Within PET-OMat-S (machine-learned potential), GaPd2 (P-62m) is found to have an elastic constant C44 of 59.24 GPa.